With PET-OMat-S+D3(BJ) (machine-learned potential), we obtain for Ga5AlSb6 in C222 a formation energy of -0.08 eV/atom.